Calculated properties

low-density amorphous InGaZnO4 (4.75 g/cm³), O atom (neighbours Zn at 1.86 Å (which has 4 O), In at 2.11 Å (5 O), In at 2.17 Å (3 O); 2.92 Å from the defect) at an O vacancy holding one H (charge -1; as H on metal; the missing O was bonded to 2 In, 1 Ga and 1 Zn; nearest metals Zn at 2.1 Å, Ga at 2.2 Å, In at 2.6 Å, Ga at 3.2 Å and In at 3.2 Å); HSE06 ΔSCF on r2SCAN geometries (remark: not checked against measurements; a learned potential made the glass; it may ionize in a larger cell; metals trap two of the electrons, and in HSE06 such forms are almost never as stable as charge +1; includes a lasting rearrangement of the glass; without the cell's charged background, about 0.2 eV higher per unit of positive charge); O 1s binding energy relative to the average for oxygen in the defect-free film: -1.50 eV
(101) surface of α-cristobalite SiO2 with a single-silanol density of 4.9 nm⁻², C atom (in C9H21HfO3; bonded to 3 H and C; one of 6 alike) of the adsorbed product of the step O-H* + Hf(OiPr)4 → O-Hf(OiPr)3* + iPrOH, coverage 0.61 per nm²; r2SCAN ΔSCF on r2SCAN+rVV10 geometries (remark: not checked against measurements; the product may have lower forms); core-level C 1s binding-energy shift (relative to C bonded to 3 H and C in gaseous Hf(OiPr)4): 0.07 eV; initial-state part of the C 1s shift (relative to C bonded to 3 H and C in gaseous Hf(OiPr)4): 0.54 eV; final-state (screening) part of the C 1s shift (relative to C bonded to 3 H and C in gaseous Hf(OiPr)4): -0.47 eV